Calculated properties

Crystal & Space group & System & Method & Remark & Result \\
\hline
La2Zn6Ge3 & P-62m & (10-10) surface, 6.6 Å film & HSE06 & doubtful: it includes the strain energy of another functional's geometry & surface energy 1.0 J/m² \\
tetragonal Ca1 Co1 Ge2 Ni1(100) surface & No. 119 & 4.0 Å thick film & PBEsol & doubtful: this method may have relaxed the cell to another structure than the given one & work function 4.1 eV \\
monoclinic Hf1 Mg1 O6 Y2 & No. 14 & - & PBEsol & - & lowest optical phonon at the zone centre (negative if imaginary) 77.22 cm⁻¹ \\
tetragonal Al1 Ga6 Y1 & No. 123 & neutral C in an interstitial position, 64-site supercell, all Δμ = 0 relative to the elemental phases & PET-OMAD-S (machine-learned potential) & - & formation energy 1.5 eV \\
hexagonal Ba1 Ni2 Si1 & No. 194 & - & LDA & - & density of states within about 0.4 eV of the Fermi level 0.717 states/eV per atom \\
rhombohedral O2 Sn1 V1 & No. 166 & - & PBEsol & - & density of states within about 0.2 eV of the Fermi level 0.980 states/eV per atom; mean Fermi velocity 2.100 10⁵ m/s; spin polarisation near the Fermi level 89.72 %; elastic constant C11 145.7 GPa; elastic constant C12 156.6 GPa; elastic constant C13 82.77 GPa \\
Nb3Sb & Pm-3n & neutral Sb vacancy, 32-atom cell & optB88-vdW & - & density of states within about 0.4 eV of the Fermi level 0.986 states/eV per atom \\
Sc2Pd2Sn & P4/mbm & - & HSEsol+SOC & - & volume 18 Å³ per atom \\
tetragonal Li1 S2 Y1(101) surface & No. 141 & 9.7 Å thick film & r2SCAN+rVV10 & - & theoretical band gap 2.8 eV \\
rhombohedral As3 Sc8 Si1 Te4 & No. 166 & neutral As antisite on the Sc site (next to 3 As and 3 Te), cell size N_atoms = 32 & r2SCAN & - & density of states within about 0.4 eV of the Fermi level 0.373 states/eV per atom \\
tetragonal N4 V3 W3 & No. 99 & neutral missing N atom (site 3 of 4), 40-site supercell, all Δμ = 0 relative to the elemental phases & r2SCAN+SOC & doubtful: it includes the strain energy of another functional's geometry & formation energy 0.6 eV \\
monoclinic O8 Si3 Zn2 & No. 12 & neutral Si antisite on the Zn site, cell size N_atoms = 26 & HSE12s & - & theoretical widest gap near the Fermi level 2.895 eV; theoretical gap between filled and empty levels 2.862 eV \\
cubic Co1 Nb1 Pb1 & No. 216 & - & HISS & - & hole mass (harmonic mean over directions) 0.528 m_e; shear modulus (Hill average) 77.66 GPa; Young's modulus (Hill average) 203.2 GPa; elastic constant C11 324.2 GPa; elastic constant C12 102.5 GPa; elastic constant C44 60.99 GPa \\
tetragonal Ir2 Zr1(001) surface & No. 141 & 12.3 Å thick film & r2SCAN+SOC & - & density of states within about 0.2 eV of the Fermi level 0.772 states/eV per atom \\
rhombohedral La6 O12 Zr1 & No. 148 & neutral missing O atom (next to 1 Zr), cell size N_atoms = 38 & PBEsol & - & density of states within about 0.4 eV of the Fermi level 0.860 states/eV per atom \\
monoclinic Ge1 Si5 & No. 5 & neutral missing Si atom (site 5 of 6), cell size N_atoms = 48 & HSE06 & - & theoretical widest gap near the Fermi level 0.402 eV; theoretical gap between filled and empty levels 0.402 eV \\
tetragonal Hf2 Pd9 Sn1 & No. 123 & neutral Hf antisite on the Pd site (site 4 of 4), cell size N_atoms = 24 & r2SCAN+SOC & - & density of states within about 0.4 eV of the Fermi level 0.335 states/eV per atom \\
trigonal Cl6 Cs2 Pb1(10-10) surface & No. 164 & 6.3 Å thick film & HSE06 & - & theoretical smallest direct gap 2.980 eV \\
chalcopyrite MgSiAs2 & - & Lu on the Mg site, 1 in every 16 substituted & PBEsol & - & substitution energy 0.5 eV \\
WMo2Se4Te2 & Cm & sheet, 1 layer & TASK & doubtful & ionization potential 5.4 eV \\
La6CuSe5 & C2/m & - & PBEsol & without LO-TO splitting & highest zone-center phonon frequency 182 cm⁻¹ \\
hexagonal C2 P1 S1 V4 & No. 187 & - & LDA & - & density of states within about 0.4 eV of the Fermi level 0.617 states/eV per atom \\
tetragonal La1 Pt2 Zn2(100) surface & No. 139 & 6.0 Å thick film & r2SCAN & - & surface energy 1.3 J/m² \\
tetragonal Bi2 F2 O1 Sr2 Ti2(100) surface & No. 139 & 6.1 Å thick film & PBEsol & - & theoretical band gap 0.0 eV \\
inverse Heusler Mn2CoGe & - & Zn on the Co site, 12.5% Zn doping & TM & doubtful & density of states within about 0.4 eV of the Fermi level 0.633 states/eV per atom; spin polarisation near the Fermi level 71.93 %; net spin moment of the cell 23 μB; largest spin moment on one atom 2.800 μB \\
rhombohedral Cd1 S6 Zn5 & No. 146 & neutral H in an interstitial position, cell size N_atoms = 24 & r2SCAN & - & largest shift of a host atom 0.584 Å \\
tetragonal ordered Cs0.5Rb0.5CaAs & No. 99 & - & r2SCAN+rVV10 & - & hole mass (harmonic mean over directions) 0.926 m_e; median energy of the optical transitions 4.206 eV \\
tetragonal ordered Cd0.8Zn0.2S0.8Te0.2(100) surface & No. 119 & 6.2 Å thick film & LDA & - & ionization potential 5.3 eV \\
Zn2SSe & P1 & neutral Se-on-S antisite (site 2 of 3), 36-atom cell, from the pure elements & PET-OMat-S (machine-learned potential) & - & formation energy 0.2 eV \\
orthorhombic O6 V2 Zn1 & No. 38 & neutral Zn interstitial, cell size N_atoms = 36 & EV93 & doubtful & net spin moment of the cell 2.008 μB \\
trigonal ordered CsYS1.5Te0.5(11-20) surface & No. 156 & 4.1 Å thick film & r2SCAN & - & electron affinity 2.1 eV \\
tetragonal Ir1 Ni5 Zn4(101) surface & No. 123 & 7.8 Å thick film & PBEsol & - & work function 4.4 eV \\